According to SOGGA, ScSe3 (Cmcm) (uniaxial strain ε = -2.4% along [010]) has a DOS within ~0.2 eV of EF of 0.215 states/eV per atom.